Computed values

Q: What does r2SCAN give for cubic Ge (germanium) (Fd-3m) (in compression along [111], other stresses relaxed)?
A: The d_min(Ge–Ge) at peak stress (neighbor pairs of the unstrained lattice) is 2.34 Å and the length of the longest original Ge–Ge bond at the stress maximum is 2.46 Å.